Simulation summary

| Formula | Case | Theory | Remark | Ionic polarization calculated from formal charges [μC cm⁻²] |
|---|---|---|---|---|
| perovskite BaTiO3 with 1 Zn and 2 Ta both substituting for Ti per 8 formula units | most favorable arrangement found, cell and ions relaxed, space group Cm (No. 8), referred to pseudo-cubic axes a ≤ b ≤ c | LDA | not checked against measurements; the cell is polar, so this may be a frozen ferroelectric's response; includes local shifts around the defects | 11.5 |